compound; symmetry; method; result
HgNpSnCl6; P312; r2SCAN+rVV10; "conduction-band density-of-states effective mass 14 mₑ; Nc at 300 K 1.4e+21 cm⁻³; energy separation to the next conduction band of the same spin 0.00 eV; energy separation to the opposite-spin conduction band minimum 0.54 eV; effective mass of holes 2.1 mₑ; hole DOS effective mass 1.2 mₑ"
K₃ScCr₂S₆; C2/m; r2SCAN; "conduction-band density-of-states effective mass 3.6 mₑ; Nc at 300 K 1.7e+20 cm⁻³; energy separation to the next conduction band of the same spin 0.03 eV; energy separation to the opposite-spin conduction band minimum 0.15 eV; effective mass of holes 4.0 mₑ; hole DOS effective mass 5.3 mₑ"
KTl3Zn2F8; P-3m1; r2SCAN; "conduction-band density-of-states effective mass 1.4 mₑ; Nc at 300 K 4e+19 cm⁻³; gap to the next-higher conduction band 0.85 eV; effective mass of holes 17 mₑ; hole DOS effective mass 18 mₑ; 300 K effective density of valence-band states NV 1.9e+21 cm⁻³"
C₁₄H₂₀N₂O₂; P2₁/c; r2SCAN+rVV10; "conduction-band density-of-states effective mass 8.4 mₑ; Nc at 300 K 6.1e+20 cm⁻³; gap to the next-higher conduction band 0.00 eV; effective mass of holes 39 mₑ; hole DOS effective mass 20 mₑ; 300 K effective density of valence-band states NV 2.3e+21 cm⁻³"